DFT results

- Pb3SeTe2 (Immm), on the lattice of Ba3SeTe2: HSE06 mean distance to the nearest neighbour 3.392 Å, mean distance from the Pb site to its 6 nearest neighbours 3.457 Å
- ordered Ge0.75Si0.25 (P-4m2), at 4 GPa: r2SCAN lattice constant a 3.907 Å, lattice constant c 5.514 Å, density 4.853 g/cm³, mean distance to the nearest neighbour 2.382 Å, shortest distance from Ge to its first shell of neighbours 2.372 Å, longest distance from Ge to its first shell of neighbours 2.410 Å
- AlB4N5 (R3m), at 20 GPa: PBEsol (remark: without LO-TO splitting) highest zone-center phonon frequency 1306 cm⁻¹
- Mn2CoZn (P4mm), at 2.5 GPa: PET-OMat-S (machine-learned potential) lowest optical phonon at the zone centre (negative if imaginary) 182.2 cm⁻¹
- La3Tl3S3TeSe2 (Cm): GAM volume 34.1 Å³ per atom
- Ag2Al (C2/c), on the lattice of Ag2In: PBEsol density of states within about 0.2 eV of the Fermi level 0.330 states/eV per atom, Drude plasma energy (mean over directions) 7.481 eV, resistivity times mean free path, ρλ (mean over directions) 10.13 10⁻¹⁶ Ω m²
- Ag3Ga (Pm-3m), -0.8% biaxial strain in the (111) plane: PET-OMat-S (machine-learned potential) (remark: without LO-TO splitting) highest zone-center phonon frequency 157 cm⁻¹
- TaTiSi2 (Amm2), on the lattice of ZrTiSi2: HSE06 density of states within about 0.2 eV of the Fermi level 0.514 states/eV per atom, mean Fermi velocity 4.598 10⁵ m/s
- Cd2Zn4S3Se3 (P3m1), +0.5% biaxial strain in the (10-10) plane: LDA energy relative to the unstrained cell 0.304 meV/atom, mean in-plane stress, positive in tension 0.589 GPa
- Mg2LaYNi4Ga4 (C2/m): HSE06 calculated band gap 0.00 eV
- Sr2MgAg (R3m): PBEsol elastic constant C13 12.03 GPa, elastic constant C33 19.71 GPa, elastic constant C44 8.45 GPa, Drude plasma energy (mean over directions) 4.081 eV, Drude plasma energy (in the basal plane) 4.226 eV, Drude plasma energy (along c) 3.775 eV
- Sn4PbSeTe4 (R3m): PBEsol formation energy -0.34 eV per atom